Simulation summary

| formula | space group | case | method | remark | result | observed |
|---|---|---|---|---|---|---|
| free-standing (101) slab of polar orthorhombic (Pca21) ZrO2 with 6 cation layers | - | P ∥ c, F⁻(ads) on the P+ face and substitutional F_O on the P− face, 1 of each per 37 Å² cell | r²SCAN+rVV10 | not checked against measurements | change from the bulk in the spacing between cation layers 1 and 2 (counted from the polarization's positive face) -8.7 %; change from the bulk in the spacing between cation layers 2 and 3 (counted from the polarization's positive face) 1.2 %; change from the bulk in the spacing between cation layers 3 and 4 (counted from the polarization's positive face) -1.3 %; change from the bulk in the spacing between cation layers 4 and 5 (counted from the polarization's positive face) 6.1 %; change from the bulk in the spacing between cation layers 5 and 6 (counted from the polarization's positive face) -10.1 % | - |
| rutile SnO2 | - | Ga_Sn defect, charge 0, spin 1/2, about C2v symmetry, nucleus: Sn with 6 O at 2.05 to 2.09 Å, 4.75 Å from the atom with the most spin | PBEsol on HSE06 geometries | the isotropic part lacks core polarization | isotropic ¹¹⁹Sn hyperfine coupling a 26.1 MHz; axial ¹¹⁹Sn hyperfine coupling b (A∥ = a + 2b) 0.42 MHz | - |
| the reactant complex of the gas-phase protolysis HfCl4 + CH3OH → Hf(CH3O)Cl3 + HCl | - | singlet | ωB97X-D3(BJ) | - | Hf-Cl distance (bond that the reaction breaks) 2.37 Å; Hf-Cl Mayer bond order (bond that the reaction breaks) 1.01; H-O distance (bond that the reaction breaks) 0.97 Å; H-O Mayer bond order (bond that the reaction breaks) 0.94; Hf-O distance (bond that the reaction forms) 2.30 Å; Hf-O Mayer bond order (bond that the reaction forms) 0.33 | - |
| CHOH adsorbed on Ru(0001) precovered with 5.9 CO per nm² | - | 1.02 nm² cell | r²SCAN+rVV10//rev-vdW-DF2 | the same calculation in rev-vdW-DF2 missed its lab check on clean surfaces; an adsorbed state may be short-lived | formation energy (against CH4(g), H2O(g) and H2(g)) 1.04 eV | - |
| TiN(001)–monoclinic HfO2(010)–TiN(001) sandwich structure | - | Hf atom (bonded to 5 O at 2.00 to 2.13 Å and 2 N at 2.19 to 2.62 Å; bonded to the added N; 2.7 Å into the monoclinic HfO2(010) from the electrode's outer plane) at interstitial N (2.1 Å into the monoclinic HfO2(010) from the electrode's outer plane) in a stack | r²SCAN ΔSCF | atoms' shifts narrowly missed their lab check; one small model of the interface; the stack has a lower, rebuilt form; includes a wider rearrangement of the stack; atoms move off their sites; a final state screened by an electron from the metal, up to 1 eV under the poorly screened one; the oxide's binding energies are probably too high | difference of the Hf 4f binding energy from that of gaseous HfF4 (the solid's counted from the Fermi level, and the gas's from the vacuum level) -8.95 eV | - |
| gas-phase dissociative ionization e⁻ + Mo(MeCp)(CO) → Mo(CO)⁺ + MeCp + 2 e⁻ | - | - | ωB97M-V//ωB97X-D3(BJ) | not checked against measurements; a ground state's spin is unsure | thermochemical threshold energy at 0 K 10.22 eV | - |
| a 3-atom Mo cluster on Si(100)-(2×1), with one Cl on each dimer atom | - | lowest form found, including any reaction with the surface | r²SCAN+rVV10 | it reacts with the surface, and a lower structure may well be missing | shortest Mo-Mo distance within the cluster 2.36 Å; shortest distance to a surface Cl atom 2.23 Å; net Hirshfeld spin moment on the cluster 0.0 μB; adhesion energy against the free cluster frozen in this shape (positive if bound) 9.60 eV | - |
| Pca2₁ HfO2 with 6.25% Gd on cation sites, compensated by vacancies on 1.56% of O sites | - | (111) epitaxial film, +1% biaxial strain, alloy modeled by one Hf30Gd2O63 SQS | HSE06 on r²SCAN+rVV10 geometries | not checked against measurements; 4f levels left out | calculated band gap (counting any defect levels) 4.95 eV | - |
| α-quartz SiO2 | P3_221 | (B_Si + Ga_Si) complex, charge -1, spin 1/2, about C1 symmetry, nucleus: Ga with 4 O at 1.78 to 1.91 Å, part of the defect, 1.91 Å from the atom with the most spin | r²SCAN on HSE06 geometries | - | quadrupole coupling eQVzz/h of ⁶⁹Ga 27.4 MHz; net spin on the atom (in its Voronoi cell) -0.005 electrons | - |
| a-In-Ga-O (cation ratio In:Ga = 1:5) | - | O atom (of a hydroxyl; neighbours Ga at 1.86 Å (which has 4 O), Ga at 1.96 Å (5 O); H at 0.982 Å; 0.98 Å from the defect) at interstitial H (charge +1; as a hydroxyl; nearest metals Ga at 2.3 Å, Ga at 2.4 Å, Ga at 2.5 Å, Ga at 2.8 Å and Ga at 3.4 Å) | DFT (r2SCAN) | not checked against measurements; a learned potential made the glass; includes a lasting rearrangement of the glass; without the cell's charged background, about 0.2 eV higher per unit of positive charge; with the core hole its sign may differ | initial-state O 1s binding-energy shift (relative to its element's mean in the defect-free film) 0.64 eV; initial-state O 1s binding-energy shift (relative to the same atom without the defect) 0.43 eV | - |
| gas-phase reaction AlH2(acac) → AlH(CH3C(O)CHC(CH2)O) + H2 | - | acac: acetylacetonate | r²SCAN-D4//PBE0-D3(BJ) | the same calculation in ωB97M-V missed its lab check on main-group barriers | activation enthalpy at 298 K (one step) 179.5 kJ/mol | - |
| gas-phase reaction CuCl + SiCl3 → Cu + SiCl4 | - | - | r²SCAN-D4//ωB97X-D3(BJ) | the same calculation in ωB97M-V missed its lab check on transition metals' reaction enthalpies | reaction enthalpy at 298 K -79.6 kJ/mol | - |
| Si3Ge (space group P-4m2) in which In replaces 6.25% of the Ge atoms (7.5×10²⁰ cm⁻³) | - | ordered-alloy model without spin-orbit coupling, periodic arrangement of neutral dopant atoms, undoped bulk r2SCAN cell dimensions | HSE06 on r²SCAN geometries | this method missed its lab check | optical effective mass (undoped host with as many holes in rigid bands) 0.348 m_e; unscreened plasma energy (undoped host with as many holes in rigid bands) 1.73 eV | - |
| SiMe3Cl adsorbed on a free monolayer of MoS2 | - | non-dissociative adsorption, θ = 0.72 nm⁻² | HSE06-D3//r²SCAN+rVV10 | not checked against measurements | adsorption energy (negative if bound) -0.57 eV | - |
| thermal ALD of RhSi on Si-terminated MnP-type RhSi(011) (axes b < a < c) from [RhCl(CO)2]2, then Si2H6 | - | doses: 10 Pa for 2 s then 100 Pa for 10 s, with 5 s purges | a mean-field microkinetic model on r²SCAN+rVV10//rev-vdW-DF2 (worse than guessing on published processes) | this model missed its lab check; growth from the precursor alone may be false; the model has no sink for the precursor's carbon, so any that stays limits growth; no sign that the precursor is stable; some by-products' volatility is assumed; saturation is unsure, as dense layers rebuild the surface; a dose's limit may be the assumed depth at some temperatures | highest temperature of the ALD window (scanned from 50 to 400 °C) 400 °C | - |
| Mo | Im-3m | [1-11] step on the (110) surface, non-reconstructed, one atomic layer in height | RPBE on rescaled PBEsol geometries | not checked against measurements; not resolved from the numerical error | step-step repulsion coefficient A (in an energy per length of A/w² for terraces of width w) -95 meV Å | - |
| formation of the GaFCl⁺/F⁻ ion pair in electron collisions with free GaF2Cl molecules | - | - | B2GP-PLYP-D3(BJ)//ωB97X-D3(BJ) | not checked against measurements | thermochemical threshold energy at 0 K 10.42 eV | - |
| amorphous indium zinc oxide (2:1 In:Zn) with one O replaced by N | - | O site originally coordinated by four In atoms at 2.07, 2.15, 2.23 and 2.52 Å | DFT (r2SCAN) | a learned potential made the glass; not checked against measurements, and a related check on crystals missed; a single hole may be bound too weakly; one site in one model | transition level below conduction band (+1/0) -0.12 eV; transition level below conduction band (0/-1) 0.15 eV; transition level above valence band (+1/0) 1.05 eV; transition level above valence band (0/-1) 0.77 eV | - |
| [Sr(H2O)9]²⁺ + C5H7O2⁻ = [Sr(C5H7O2)(H2O)6]⁺ + 3 H2O (aqueous) | - | ligand, in any protonation state: acetylacetonate | r²SCAN-D4/SMD//B3LYP-D4 with no outer waters | the same calculation in ωB97M-V/SMD missed its lab check; the method's mean absolute error on like measurements is 8.8 log units | log10 of the binding constant at 25 °C 7.3 | - |
| the reaction Ta(NH3)F5* → Ta(NH3)F4* + F* on N-terminated ε-TaN(10-11) | - | - | optB88-vdW//rev-vdW-DF2 | the same calculation in rev-vdW-DF2 missed its lab check | activation barrier from the adsorbed reactant 0.25 eV | - |
| gas-phase DEA channel GeCl3(OH) + e⁻ → GeCl3 + OH⁻ | - | - | ωB97M-V//ωB97X-D3(BJ) | not checked against measurements | thermochemical threshold energy at 0 K 2.41 eV | - |
| CH2OH* fragmentation step giving CH2* + OH* on an Cu(111) slab | - | - | harmonic transition-state theory on RPBE//rev-vdW-DF2 | - | log10 of the forward rate constant in s⁻¹ (200 °C) 2.7; log10 of the forward rate constant in s⁻¹ (300 °C) 4.6; log10 of the forward rate constant in s⁻¹ (400 °C) 5.9; log10 of the backward rate constant in s⁻¹ (300 °C, per site at unit coverages) 4.4 | - |
| InGaZnO4 in the amorphous state | - | O atom (bonded to 3 Ga; 3.83 Å from the defect) at an O vacancy (charge +2; the missing O was bonded to 1 In and 2 Ga; nearest metals Ga at 1.9 Å, Ga at 2.2 Å, In at 2.3 Å, Zn at 2.8 Å and Zn at 2.9 Å) | DFT (r2SCAN) | such values missed their lab check; a learned potential made the glass | quadrupole coupling C_Q of ¹⁷O 4.93 MHz; field-gradient asymmetry η 0.12 | - |
| the aqueous oxidation of the Si-Si bond of Si(SiH3)(OH)F-SiH3 (a cluster model of silicon) by H2O2 | - | 3 further explicit waters, etchant at 1 mol/L, multistep oxidation | r²SCAN-D4/SMD//B3LYP-D4 | this method missed its lab check; in ωB97M-V/SMD it lies below a neighboring minimum, so is no barrier from that side | Gibbs energy of the first transition state relative to the separated reactants (Si-O forms and H transfer, 25 °C) 27.4 kJ/mol | - |
| gas-phase reaction Y(nPr)Cl2 → YCl2 + nPr | - | - | a collision-limit estimate on ωB97M(2)//PBE0-D3(BJ) | not checked against measurements | log10 of an upper bound on the high-pressure rate constant in s⁻¹ (200 °C) -11.0; log10 of an upper bound on the high-pressure rate constant in s⁻¹ (300 °C) -5.7; log10 of an upper bound on the high-pressure rate constant in s⁻¹ (400 °C) -2.0 | - |
| NbF5 | C2/m | - | optB88-vdW//rev-vdW-DF2 | not checked against measurements; has imaginary modes | energy of formation -3.26 eV/atom | formation enthalpy = -1813.8 kJ/mol (298 K) |
| Si-terminated TiSi(210) slab with SiCl2 adsorbed (bulk axes b < c < a) | - | - | rev-vdW-DF2 | - | zero-point energy change on adsorption 0.03 eV; net Bader charge on the adsorbate -0.65 e; work function change on adsorption (one adsorbate per 0.97 nm²) 0.10 eV; highest harmonic wavenumber of the adsorbate 389 cm-1 | - |
| tetragonal Hf0.5Zr0.5O2 (P42/nmc) whose cation sites are 6.25% Gd and 3.12% Ce and whose O sites are 1.56% vacant for charge compensation | - | zero external stress, random alloy modelled by one Zr15Hf14Gd2CeO63 SQS | hybrid DFT (HSE06) | not checked against measurements | shortest edge of the pseudocubic cell 5.106 Å; middle edge of the pseudocubic cell 5.121 Å; longest edge of the pseudocubic cell 5.181 Å | - |
| bare MgO(100) surface | - | surface Mg atom (bonded to 5 O, and to N of the adsorbate; 0.1 Å above the adsorbate-free surface's top heavy atom) beside intact adsorbed SiMe3(NMe2), adsorption density 0.71 nm⁻² | HSE06 ΔSCF on r²SCAN+rVV10 geometries | its lab check passed, but had no case like this; its calibration, in a metal, may not carry over | core-level Mg 2p3/2 binding energy (from the vacuum level of the adsorbate-free surface, calibrated to one measured line) 53.70 eV | - |
| BaSn | Cmcm | relaxed using the r2SCAN functional, c the shortest axis and b the longest | hybrid DFT (HSE06) | - | ballistic conductance per area (across the (111) plane) 0.101 ×10¹⁵ S/m² | - |
| amorphous Al2O3 with 7.2 F per nm² | - | Si atom (bonded to 3 C and Cl) of intact adsorbed SiMe3Cl, coverage 0.90 per nm² | r²SCAN ΔSCF on r²SCAN+rVV10 geometries | not checked against measurements; one small patch, and a learned potential made the glass; the surface is metastable, as it has a lower form | core-level Si 2p3/2 binding-energy shift (relative to Si bonded to 3 C and Cl in gaseous SiMe3Cl) 0.73 eV; initial-state part of the Si 2p3/2 shift (relative to Si bonded to 3 C and Cl in gaseous SiMe3Cl) 1.44 eV; final-state (screening) part of the Si 2p3/2 shift (relative to Si bonded to 3 C and Cl in gaseous SiMe3Cl) -0.71 eV | - |
| clean Al(111) | - | C atom (bonded to 3 H and C) of intact adsorbed EtOH, adsorption density 0.91 nm⁻² | r²SCAN+rVV10 | - | bond length C-H 1.09 Å; bond length C-C 1.51 Å; height above the adsorbate-free surface's top heavy atom 3.8 Å | - |